Computed values

Crystal; Space group; Functional; Remark; net magnetic moment μ [μB per atom]
ThPt2Se2S2; #15; r2SCAN+rVV10; -; 0.00
SnPTe3; #148; HSE06+D3; -; 0.00
MgSb4O11; #5; DFT (r2SCAN); -; 0.00
Be7SiN6; #25; DFT (r2SCAN); -; 0.00
Nb3RbO8; #11; hybrid DFT (HSE06); -; 0.00
Zr2Si2AsSe; #99; DFT (r2SCAN); -; 0.00
Nb5SiSb2; #140; r2SCAN+rVV10; -; 0.00
CuAgO2; #12; r2SCAN+U; -; 0.00
KO2; #64; HSE06+D3; the magnetic order is undecided; 0.00
WAl2N3; #156; DFT (r2SCAN); the magnetic order is undecided; 0.00
SiSe; #36; r2SCAN+D4; -; 0.00
Ta4Cu2O11; #167; r2SCAN+U; -; 0.00
NaGeNbO5; #9; r2SCAN+rVV10; -; 0.00
AlLiO2; #92; DFT (r2SCAN); -; 0.00
BiHf; #129; DFT (r2SCAN); -; 0.00
rh-In2O3; -; DFT (r2SCAN); -; 0.00
W2Ta; #69; DFT (r2SCAN); -; 0.00
K2Si4O9; #12; DFT (r2SCAN); -; 0.00
antifluorite Li2Te; Fm-3m; r2SCAN+rVV10; -; 0.00
VNa2O3; #36; r2SCAN+U; the magnetic order is undecided; 0.17
V3HfO9; #9; r2SCAN+U; the magnetic order is undecided; 0.08
InSc3Te6; #146; DFT (r2SCAN); -; 0.00
ScBiO3; #161; r2SCAN+rVV10; -; 0.00
Ruddlesden–Popper V2Sr3O7; #139; DFT (r2SCAN); the magnetic order is undecided; 0.17
Ge2Br; #164; rev-vdW-DF2; -; 0.00
Cu2O3; #43; DFT (r2SCAN); -; 0.00
calcium-intercalated graphite (CaC6); -; DFT (r2SCAN); -; 0.00
KInP; C2/m; r2SCAN+rVV10; -; 0.00
Sr4La5C18; C2/c; DFT (r2SCAN); -; 0.00
LaNiGa2; C2/m; DFT (r2SCAN); -; 0.00
LaOTe2; Cmcm; r2SCAN+rVV10; -; 0.00
Fe7Ni5; Cmmm; DFT (r2SCAN); -; 1.99